DFT results

Si3C [R3m], (11-20) surface, 6.6 Å film by WC => work function Φ 4.71 eV